[PBE+D3(BJ)] Sb₃ScTe₆ in R3m (remark: doubtful: the gap is so narrow that the bands may be inverted): hole effective mass m_h* harmonically averaged over directions = 0.120 m0
[DFT (LDA)] ScTaO4 in P-4m2, at 10 GPa: hole effective mass m_h* harmonically averaged over directions = 1.097 m0